Simulation summary

At the HSE06 ΔSCF on r2SCAN geometries level, a defect pair of Zr incorporated on the Al sublattice and B incorporated on the Al sublattice (ZrAl–BAl) in w-aluminum nitride (charge +1, atom: B with 4 N at 1.63 to 1.70 Å, part of the defect) (remark: such values missed their lab check, which had only other elements) shows a B 1s BE shift referenced to the boron-on-aluminum defect with charge 0 of 0.48 eV.
At the PBEsol ΔSCF on r2SCAN+rVV10 geometries level, a B atom (in BCl2; bonded to 2 Cl, and to 3 Ta of the surface) of the adsorbed product of the step BCl3 → BCl2* + Cl* on bare Ta(110) slab (0.81 nm⁻² coverage) (remark: not checked against measurements; the product may have lower forms) shows a XPS chemical shift of B 1s vs. B bonded to 3 Cl in BCl3(g) (adsorbate-free surface work function added) of -5.21 eV.
At the r2SCAN ΔSCF level, B on C's site next to S on C's site in C (space group Fd-3m) (charge -1, atom: B with 3 C at 1.55 to 1.57 Å and 1 S at 1.75 Å, part of the defect) (remark: such values missed their lab check, which had only other elements; one k-point can split like atoms by about 0.3 eV) shows a B 1s BE shift referenced to the boron-on-carbon defect with charge -1 of 0.79 eV, a B 1s BE shift due to initial-state effects, relative to the B-on-C defect at q = -1 of 0.88 eV and a B 1s XPS shift due to final-state effects (referenced to boron substituting for carbon in the -1 charge state) of -0.09 eV.
At the r2SCAN ΔSCF on r2SCAN+rVV10 geometries level, a B atom (in B2H5; bonded to 3 H and B, and to 3 Co of the surface) of the adsorbed product of the step B2H6 → H* + B2H5* (B2H6 dissociates at its B-H bond) on bare Co(0001) slab (1.19 nm⁻² coverage) (remark: not checked against measurements; the product may have lower forms) shows a B 1s CLS (reference: B bonded to 4 H and B in B2H6 gas, adsorbate-free surface WF added) of -2.30 eV, an initial-state component of the B 1s binding-energy shift with respect to B bonded to 4 H and another B in the free B2H6 molecule (vacuum-referenced by adding the adsorbate-free surface's work function) of 1.60 eV and a screening contribution to the B 1s binding energy shift with respect to B bound to 4 H and B in gaseous B2H6 (adsorbate-free surface work function added) of -3.90 eV.
According to all-electron r2SCAN ΔSCF on r2SCAN+rVV10 geometries, a B atom (bonded to 3 H) of gaseous borane (BH3) (isolated molecule) has a shift in B 1s core ionisation energy relative to boron attached to 3 Cl in BCl3 gas of -2.12 eV.
According to HSE06 ΔSCF on r2SCAN+rVV10 geometries, a B atom (bonded to 3 F, and to O of the surface) of intact adsorbed BF3 on bare TiO2 anatase (101) surface (0.86 nm⁻² coverage) (remark: not checked against measurements) has a shift in B 1s core ionisation energy relative to boron attached to 3 F in BF3 gas of -3.85 eV.